Calculated properties

r2SCAN+U gives α-CoSO4 an electron effective mass m_n* (density of states) of 42 m0, an effective density of states in the conduction band at room temperature of 6.9e+21 per cm³, an energy separation to the next conduction band of the same spin of 0.00 eV, a valence-band hole effective mass of 5.9 m0, a m_dh* of 6.2 m0 and a N_v at room temperature of 3.8e+20 per cm³.
r²SCAN gives La3ReO8 (Cmcm) an electron effective mass m_n* (density of states) of 6.1 m0, an effective density of states in the conduction band at room temperature of 3.7e+20 per cm³, an energy offset of the second conduction band from the first of 0.17 eV, a valence-band hole effective mass of 4.5 m0, a m_dh* of 8.4 m0 and a N_v at room temperature of 6.1e+20 per cm³.
r²SCAN predicts that scheelite-type RbTcO4 has an electron effective mass m_n* (density of states) of 3.3 m0, an effective density of states in the conduction band at room temperature of 1.5e+20 per cm³, an energy offset of the second conduction band from the first of 0.03 eV, a valence-band hole effective mass of 10 m0, a m_dh* of 20 m0 and a N_v at room temperature of 2.3e+21 per cm³.
r2SCAN+rVV10 predicts that PdO2 (R-3m) has an electron effective mass m_n* (density of states) of 2.9 m0, an effective density of states in the conduction band at room temperature of 1.3e+20 per cm³, an energy offset of the second conduction band from the first of 1.21 eV, a valence-band hole effective mass of 4.5 m0, a m_dh* of 15 m0 and a N_v at room temperature of 1.5e+21 per cm³.
r²SCAN gives LaBiSnO6 (P-31c) an electron effective mass m_n* (density of states) of 0.61 m0, an effective density of states in the conduction band at room temperature of 1.2e+19 per cm³, an energy offset of the second conduction band from the first of 0.43 eV, a valence-band hole effective mass of 3.8 m0, a m_dh* of 13 m0 and a N_v at room temperature of 1.1e+21 per cm³.
r²SCAN predicts that RbIrS2 (R-3m) has an electron effective mass m_n* (density of states) of 1.5 m0, an effective density of states in the conduction band at room temperature of 4.7e+19 per cm³, an energy offset of the second conduction band from the first of 0.93 eV, a valence-band hole effective mass of 1.0 m0, a m_dh* of 4.3 m0 and a N_v at room temperature of 2.2e+20 per cm³.
r²SCAN gives GeIrSe (P21) an electron effective mass m_n* (density of states) of 2.3 m0, an effective density of states in the conduction band at room temperature of 9e+19 per cm³, an energy offset of the second conduction band from the first of 0.05 eV, a valence-band hole effective mass of 0.65 m0, a m_dh* of 2.1 m0 and a N_v at room temperature of 7.9e+19 per cm³.
r²SCAN gives Rb3BiNp2O9 (P-3m1) an electron effective mass m_n* (density of states) of 9.7 m0, an effective density of states in the conduction band at room temperature of 7.6e+20 per cm³, an energy separation to the next conduction band of the same spin of 0.00 eV, a valence-band hole effective mass of 1.9 m0, a m_dh* of 1.8 m0 and a N_v at room temperature of 5.8e+19 per cm³.
r²SCAN gives Ca2BiZnO5 (Cmc2_1) an electron effective mass m_n* (density of states) of 2.2 m0, an effective density of states in the conduction band at room temperature of 8.1e+19 per cm³, an energy separation to the next conduction band of the same spin of 0.00 eV, a valence-band hole effective mass of 7.4 m0, a m_dh* of 12 m0 and a N_v at room temperature of 1.1e+21 per cm³.
r2SCAN+rVV10 predicts that 3R-ZrCl2 has an electron effective mass m_n* (density of states) of 2.7 m0, an effective density of states in the conduction band at room temperature of 1.1e+20 per cm³, an energy offset of the second conduction band from the first of 0.53 eV, a valence-band hole effective mass of 0.70 m0, a m_dh* of 3.3 m0 and a N_v at room temperature of 1.5e+20 per cm³.
r2SCAN+rVV10 predicts that BaCaS2 (R-3m) has an electron effective mass m_n* (density of states) of 1.1 m0, an effective density of states in the conduction band at room temperature of 2.8e+19 per cm³, an energy offset of the second conduction band from the first of 3.03 eV, a valence-band hole effective mass of 0.90 m0, a m_dh* of 0.90 m0 and a N_v at room temperature of 2.1e+19 per cm³.
r²SCAN gives MgTiWO6 (P-31c) an electron effective mass m_n* (density of states) of 14 m0, an effective density of states in the conduction band at room temperature of 1.2e+21 per cm³, an energy offset of the second conduction band from the first of 0.00 eV, a valence-band hole effective mass of 2.0 m0, a m_dh* of 6.7 m0 and a N_v at room temperature of 4.4e+20 per cm³.